Calculated properties

Ga2SbSe2 (R-3m) / r²SCAN+rVV10 / magnetization M 0.00 μB/atom
GaO4Sb (P2_1/c) / r2SCAN meta-GGA / magnetization M 0.00 μB/atom